Calculated properties

PdWS2 in P63mc, (10-10) surface by r²SCAN+rVV10 -> work function 5.0 eV
monoclinic Tb2ErNi2 in C2/m, no. 12 by r2SCAN (remark: 4f moments left out) -> largest atomic moment 0.04 μB, magnetisation 0.03 T, size of the spin polarisation at Fermi level 9 %
1T-platinum(IV) selenide in P-3m1, no. 164 by r²SCAN+rVV10 -> energy of formation -0.4 eV per atom
Heusler MgNi2Sb by r²SCAN+rVV10 -> density 7.75 g/cm³, energy above competing phases 116 meV/atom, cohesive energy 3.82 eV/atom, states at Fermi level 0.38 per eV per atom
orthorhombic Re4Al3Si5 in Pmm2, no. 25 by r2SCAN -> volume 13 Å³ per atom
tetragonal CaLaRu2Ga2(001) slab in P4mm, no. 99 by RPBE -> adsorption energy of N by RPBE 0.01 eV
tetragonal PtGaSi in P4/nmm, no. 129 by r2SCAN -> volume 17 Å³ per atom
tetragonal aluminium antimonate in I4_1md, no. 109 by r2SCAN -> calculated band gap 2.4 eV